Simulation summary

Within MGGAC, MoO₈WZr in Cm (under 6 GPa pressure) is found to have a calculated band gap of 3.61 eV.

Within r2SCAN, BeHg₆Te₇ in R3 is found to have a bulk modulus of 42 GPa.